Q: What does GGA-PBEsol give for Ni substituting for W at the (211) twin boundary in C11b WSi2 (one solute atom per 0.85 nm²) (remark: not checked against measurements)?
A: The E_seg,min (from a substitutional site in bulk WSi2, negative if bound) is -0.78 eV.